Calculated properties

Calculations on a substitutional lutetium impurity at the yttrium site (LuY) in Y4ScSe4 (space group I4/m, No. 87) (on 1 of 16 sublattice sites) with PET-MAD-S 1.6 (machine-learned potential) yield a substitution energy of 0.30 eV.

Calculations on Ga substituting for Al (site 1 of 3) in MgLa2Zn3Al4 (space group C222) (1 in 12) with WC (remark: doubtful: it includes the strain energy of another functional's geometry) yield a substitution energy of -0.09 eV.

With MS0, we obtain for a substitutional copper impurity at the silver site (CuAg) in MgIrAgIn (space group F-43m, No. 216) (on 1 of 8 sublattice sites) (remark: doubtful: it includes the strain energy of another functional's geometry) a substitution energy of 0.12 eV.

With MS-PBEl, we obtain for a substitutional germanium impurity at the gallium site (GeGa) in Pt4GaSi (space group P4/mmm, No. 123) (on 1 of 4 sublattice sites) (remark: doubtful: it includes the strain energy of another functional's geometry) a substitution energy of 0.34 eV.

Calculations on Se substituting for Te (site 2 of 4) in W3VS4Te4 (space group P3m1) (1 in 16) with DFT-LDA (remark: doubtful: it includes the strain energy of another functional's geometry) yield a substitution energy of -0.92 eV.

Calculations on a substitutional aluminum impurity at the gallium site (AlGa) in ordered Mg7In0.5Ga0.5 (space group P4/mmm, No. 123) (on 1 of 4 sublattice sites) with r²SCAN+SOC (remark: doubtful: it includes the strain energy of another functional's geometry) yield a substitution energy of 0.33 eV.

Calculations on In substituting for Ga (4-fold site) in Ba2CuGa3Ge4 (space group C222) (1 in 9) with DFT (PBEsol) yield a substitution energy of 0.35 eV.

With N12, we obtain for a substitutional rhodium impurity at the platinum site (RhPt) (site 2 of 2) in SnPt4S10 (space group P-1, No. 2) (on 1 of 8 sublattice sites) (remark: doubtful: it includes the strain energy of another functional's geometry) a substitution energy of 0.52 eV.